trigonal ordered Sn$_{0.5}$Ge$_{1.5}$C (P3m1) by HSE06 hybrid DFT → ΔH$_{f}$ 0.68 eV per atom